Within ωB97M-V/SMD//B3LYP-D4, the aqueous cleavage of the Si-H bond of Si(OH)3-H by OH⁻ with N(CH3)4⁺ (3 further explicit waters, etchant at 1 mol/L, its parts already together, associative path) (remark: this method missed its lab check) is found to have a Gibbs energy of the reactant complex relative to the separated reactants (25 °C) of -19.2 kJ/mol, a Gibbs energy of the first transition state relative to the separated reactants (Si-O forms, 25 °C) of 28.9 kJ/mol, a Gibbs energy of the intermediate relative to the separated reactants (adduct, 25 °C) of 4.3 kJ/mol, a Gibbs energy of the second transition state relative to the separated reactants (Si-H breaks and H transfer, 25 °C) of 32.2 kJ/mol and a Gibbs energy of the product complex relative to the separated reactants (25 °C) of -100.1 kJ/mol.